First-principles data

intermetallic Zr$_{4}$IrPd (space group Cmmm)
functional: DFT-r2SCAN
shear modulus: 56.5 GPa
Young's modulus: 150 GPa
Poisson ratio: 0.33
density: 9.36 g/cm³
hydrostatic bulk modulus: 143 GPa
universal anisotropy index: 0.23

BaSrRu$_{2}$Ge$_{2}$ (barium strontium ruthenium germanide) (space group P4mm)
functional: DFT-r2SCAN
shear modulus: 24.7 GPa
Young's modulus: 58.6 GPa
Poisson ratio: 0.19
density: 6.32 g/cm³
hydrostatic bulk modulus: 14.8 GPa
universal anisotropy index: 7.1

intermetallic VRhIrPt (space group Pmmm)
functional: DFT-r2SCAN
shear modulus: 176 GPa
Young's modulus: 439 GPa
Poisson ratio: 0.25
density: 16.1 g/cm³
hydrostatic bulk modulus: 289 GPa
universal anisotropy index: 0.34

intermetallic TiMn$_{12}$ (space group P-4m2)
functional: DFT-r2SCAN
shear modulus: 60.9 GPa
Young's modulus: 140 GPa
Poisson ratio: 0.15
density: 6.05 g/cm³
hydrostatic bulk modulus: 67.4 GPa
universal anisotropy index: 0.28